cadmium silicon diphosphide chalcopyrite, under 0.5 GPa pressure by mBJ => computed smallest valence-to-conduction band gap at the same k-point 2.071 eV; vs experiment: CdSiP2 (I-42d) at ambient pressure: smallest direct gap 2.71 eV (300 K, reflectance spectra)